{"formula": "surface step CH2CH(CH2)O* + O* → CH2CH(CH)O* + OH* on the (100) face of rhodium", "xc": "rev-vdW-DF2", "remark": "this method missed its lab check", "activation energy E_a (reference: reactants adsorbed separately) [eV]": 1.09}
{"formula": "amorphous SiOₓ with x = 1.75 (modelled as Si40O70)", "case": "reaction Si-O + H2 → Si-H + H-O of one molecule with one Si-O bond, at one 1.61 Å bond picked as typical, with the attacked Si bonded to 4 O, and the leaving O to 2 Si at an angle of 123° to the bond", "xc": "r2SCAN+rVV10", "remark": "not checked against measurements; the glass is a bond-switching model", "energy of the pre-reaction complex relative to the gas-phase molecule and the bare glass [eV]": -0.09}
{"formula": "beta-trisilicon tetranitride", "sg": "P63/m", "case": "complex of a germanium atom occupying a silicon lattice site and a hafnium atom occupying a silicon lattice site (Ge(Si)–Hf(Si)), charge -1, spin 1/2, about C1 symmetry, nucleus: Si with 4 N at 1.68 to 1.78 Å, 2.89 Å from the atom with the most spin, the lower in isotropic coupling's size of 2 such", "xc": "r2SCAN on HSE06 geometries", "remark": "this charge is never the stable one", "∫(ρ↑ − ρ↓) dV over the atom's Voronoi cell [electrons]": 0.108}
{"formula": "Zr at the Rh(111)/3C-SiC(111) coincidence interface with Si-terminated SiC", "case": "1 solute per 0.75 nm², 4:3 surface unit cell match, twist angle 30°, SiC strain 0.7% and 0.7%", "xc": "GGA-PBEsol", "remark": "not checked against measurements; an idealized interface, with no sites tried inside the SiC", "E_seg,min (from a bulk Rh substitutional site, negative if bound) [eV]": -0.36}
{"formula": "amorphous InGaZnO_x (In/Ga/Zn molar ratio 10/1/1)", "case": "In atom (with a share of the trapped electrons; neighbours O at 2.07, 2.14, 2.15 and 2.15 Å; nearest metal In at 2.95 Å; 4.33 Å from the defect) at interstitial H (charge -1; as a hydroxyl; nearest metals In at 2.4 Å, In at 2.5 Å, In at 2.7 Å, In at 2.9 Å and Ga at 3.2 Å)", "xc": "HSE06 ΔSCF on r2SCAN geometries", "remark": "not checked against measurements; a learned potential made the glass; it may ionize in a larger cell; metals trap two of the electrons, and in HSE06 such forms are almost never as stable as charge +1; includes a lasting rearrangement of the glass; without the cell's charged background, about 0.2 eV higher per unit of positive charge", "In 3d XPS binding energy shift vs. the mean over In atoms in the defect-free film [eV]": -0.04}
{"formula": "reaction Al(CH3CH(CH2)CH3)2(Me-amd)* → Al(CH3CH(CH2)CH3)(Me-amd)* + CH3CH(CH2)CH3* on Al-terminated Ni2Al3(10-11)", "case": "Me-amd: N,N'-dimethylacetamidinate", "xc": "harmonic transition-state theory on r2SCAN+rVV10//rev-vdW-DF2", "remark": "the same calculation in rev-vdW-DF2 missed its lab check on barriers; the barrier may be too low, as DFT didn't follow the whole path", "base-10 logarithm of the forward reaction rate constant in s⁻¹ at 200 °C": 8.3, "base-10 logarithm of the forward reaction rate constant in s⁻¹ at 300 °C": 9.0, "base-10 logarithm of the forward reaction rate constant in s⁻¹ at 400 °C": 9.6, "log10 of the backward rate constant in site⁻¹ s⁻¹ at 300 °C and unit coverages": -1.0, "log10 of the reactive sticking probability at 300 °C": 0.0}
{"formula": "amorphous InGaZnO_x (In/Ga/Zn molar ratio 2/1/3)", "case": "O atom (bonded to 1 In, 1 Ga and 1 Zn; 3.70 Å from the defect) at interstitial H (charge -1; as a hydroxyl; nearest metals Zn at 2.5 Å, Zn at 2.6 Å, In at 2.8 Å, Ga at 3.0 Å and In at 3.2 Å)", "xc": "r²SCAN", "remark": "not checked against measurements; a learned potential made the glass; it may ionize in a larger cell; metals trap two of the electrons, and in HSE06 such forms are almost never as stable as charge +1; includes a lasting rearrangement of the glass; without the cell's charged background, about 0.2 eV higher per unit of positive charge; with the core hole its sign may differ", "initial-state O 1s core-level binding energy shift relative to the O average in the defect-free film [eV]": 0.18, "initial-state chemical shift of the O 1s XPS binding energy from the same atom's defect-free value [eV]": -0.01}
{"formula": "N-modified Mo(100) (1.3 N nm⁻² added to the bare surface)", "case": "recoil ejection of Mo from the surface, outward kick perpendicular to the surface on the Mo atom (9 Mo-Mo plus 1 Mo-N surface bonds, 0.60 Å below the top atom), 0.79 nm² supercell at 0 K, one trajectory after 6.792 eV recoil", "xc": "r2SCAN molecular dynamics", "peak magnitude of the restoring force acting on the Mo recoil [eV/Å]": 2.54, "height gained by the molybdenum atom at the force maximum [Å]": 0.46, "emission angle with respect to the normal at the moment the molybdenum escapes the surface [deg]": 28, "parallel kinetic energy E_∥ of Mo on clearing the surface [eV]": 0.09, "kinetic energy E_k of the slab as the molybdenum atom comes free of the surface [eV]": 0.23, "Δr_max of the slab atoms as the ejected Mo comes clear [Å]": 0.21}
{"formula": "dissociation of adsorbed PH into H and P on the mixed Mo/Si-terminated (110) surface of tetragonal MoSi2", "xc": "rev-vdW-DF2", "remark": "not checked against measurements", "reaction energy at infinite separation of the adsorbed species [eV]": -0.72}
{"formula": "O vacancy near the amorphous SiO2/β-Ga2O3(010) interface", "case": "0.8 Å into the β-Ga2O3 from interface 1, at a site bonded to 2 Ga + 1 Si", "xc": "r²SCAN", "remark": "one site in one model; a metastable level in HSE06; the same calculation in HSE06 missed its lab check", "charge transition level (CTL) +1/0 with the β-Ga2O3 VBM set to zero [eV]": 1.92}
{"formula": "gaseous Ir(N2)", "case": "name: (dinitrogen)iridium", "xc": "binary-encounter-Bethe (BEB) theory on G0W0 levels//ωB97X-D3(BJ)", "remark": "not checked against measurements", "total electron-impact ionization cross section at 50 eV [Å²]": 10.9, "total electron-impact ionization cross section at 70 eV [Å²]": 11.3, "total electron-impact ionization cross section at 100 eV [Å²]": 10.9, "total electron-impact ionization cross section at 200 eV [Å²]": 8.74, "total electron-impact ionization cross section at 500 eV [Å²]": 5.20, "total electron-impact ionization cross section at 1000 eV [Å²]": 3.17}
{"formula": "wurtzite AlN", "sg": "P63mc", "case": "Sr on Al's site, charge 0, spin 1/2, about Cs symmetry, nucleus: Sr with 5 N at 2.28 to 2.95 Å, part of the defect, 2.28 Å from the atom with the most spin", "xc": "DD-PBE0 on HSE06 geometries", "remark": "the isotropic part lacks core polarization", "strontium-87 Fermi-contact hyperfine coupling [MHz]": -8.09, "b(⁸⁷Sr) (hyperfine convention A∥ = a + 2b) [MHz]": -15.5}